Calculated properties

- KCuS (P6_3/mmc), neutral interstitial Cu, 24 atoms per supercell, pure elements as reference: LDA (remark: doubtful: it includes the strain energy of another functional's geometry) defect formation energy 2.72 eV
- Co5Ga4Al (P4/mmm), (101) surface, 5.6 Å film: r2SCAN density of states within about 0.2 eV of the Fermi level 0.422 states/eV per atom, spin polarisation near the Fermi level -4.33 %, largest spin moment on one atom 1.821 μB
- Ag3Cu (P4/nmm): r2SCAN+SOC density of states within about 0.2 eV of the Fermi level 0.273 states/eV per atom
- SrRhGa3 (I4mm), (100) surface, 10.8 Å film: HSE06 work function 3.57 eV
- CsPbTlBr6 (P312), (11-20) surface, slab thickness = 3.8 Å: PBEsol electron affinity 4.52 eV
- LaCuO3 (R-3c), Na-on-Cu substitution, 1/8 substitution: PBEsol+DMFT largest lasting moment of a d shell in the paramagnet 0.097 μB, largest instantaneous moment of a d shell 0.939 μB
- Pt5S2Se3Te5 (P3m1), P-on-Te substitution (site 4 of 5), 1/15 substitution: HSE06+D3(BJ) substitution energy 0.46 eV
- rhombohedral KO3I (R3m): HSE06@PBE calculated band gap 3.49 eV [observed: KO3I (P1): optical gap 4.02 eV (single crystal, 298 K, optical absorption edge)]